First-principles data

| crystal | space group | case | method | remark | result |
|---|---|---|---|---|---|
| monoclinic HfO2 | P21/c, #14 | vacancy on the hafnium sublattice paired with a sulfur dopant on an oxygen site (V_Hf–S_O), charge -1, spin 1/2, on the O site with 3 Hf at a mean 2.08 Å, about C1 symmetry, nucleus: O with 3 Hf at 2.03 to 2.18 Å, 5.01 Å from the atom with the most spin | PBEsol on HSE06 geometries | this charge is never the stable one; the sign means little, as η is near 1 | ¹⁷O CQ 0.53 MHz |
| hexagonal La2O3 | - | iron dopant on a lanthanum site (Fe_La), charge +1, spin 3, about Cs symmetry, nucleus: O with 1 Fe at 1.90 Å and 3 La at 2.49 to 2.67 Å, 1.9 Å from the atom with the most spin, mean of 2 alike | PBEsol on HSE06 geometries | not a gapped ground state in this method; the sign means little, as η is near 1 | ¹⁷O CQ -1.49 MHz |
| ZrSiO4 | I41/amd, #141 | fluorine dopant on an oxygen site paired with an aluminum dopant on a silicon site (F_O–Al_Si), charge -1, spin 1/2, about Cs symmetry, nucleus: O with 1 Si at 1.61 Å and 2 Zr at 2.19 to 2.21 Å, 2.21 Å from the atom with the most spin, mean of 2 alike | PBEsol on HSE06 geometries | the sign means little, as η is near 1 | ¹⁷O CQ -2.40 MHz |
| wurtzite ZnO | P63mc, #186 | rhodium dopant on a zinc site (Rh_Zn), charge 0, spin 3/2, about C3v symmetry, nucleus: O with 4 Zn at 1.96 to 1.98 Å, 5.01 Å from the atom with the most spin, mean of 6 alike | PBEsol on HSE06 geometries | the sign means little, as η is near 1 | ¹⁷O CQ 0.13 MHz |
| HfZrO4 | Pc | C on O's site next to W on Hf's site, polar orthorhombic phase, Hf and Zr in alternate (001) planes, charge -1, spin 1/2, on the O site with 1 Hf and 2 Zr at a mean 2.11 Å, about C1 symmetry, nucleus: O with 1 Hf at 2.04 Å, 1 W at 2.09 Å and 1 Zr at 2.11 Å, 2.09 Å from the atom with the most spin | r2SCAN on HSE06 geometries | - | ¹⁷O CQ -2.27 MHz; integrated spin magnetization in the atom's Voronoi volume 0.053 electrons |
| theta-Al2O3 | C2/m, #12 | vacancy on the aluminum sublattice paired with a nitrogen dopant on an oxygen site (V_Al–N_O), charge +1, spin 1/2, on the Al site with 4 O at a mean 1.77 Å and the O site with 3 Al at a mean 1.83 Å, about C1 symmetry, nucleus: O with 3 Al at 1.76 to 1.89 Å, 2.48 Å from the atom with the most spin | r2SCAN on HSE06 geometries | - | ¹⁷O CQ 2.71 MHz; integrated spin magnetization in the atom's Voronoi volume 0.009 electrons |
| zircon-type HfSiO4 | - | interstitial hydrogen atom paired with a titanium dopant on a hafnium site (H_i–Ti_Hf), charge 0, spin 1/2, about C1 symmetry, nucleus: O with 1 Si at 1.62 Å, 1 Hf at 2.11 Å and 1 Ti at 2.17 Å, 2.17 Å from the atom with the most spin | DD-PBE0 on HSE06 geometries | the sign means little, as η is near 1 | ¹⁷O CQ -2.98 MHz |
| β-Ga2O3 | C2/m | Li on Ga's site next to S on O's site, charge +1, spin 1/2, on the Ga site with 4 O at a mean 1.84 Å and the O site with 3 Ga at a mean 1.91 Å, about C1 symmetry, nucleus: O with 1 Li at 1.79 Å and 2 Ga at 1.79 to 1.84 Å, 2.78 Å from the atom with the most spin | r2SCAN on HSE06 geometries | this charge is never the stable one | ¹⁷O CQ -5.52 MHz; integrated spin magnetization in the atom's Voronoi volume 0.044 electrons |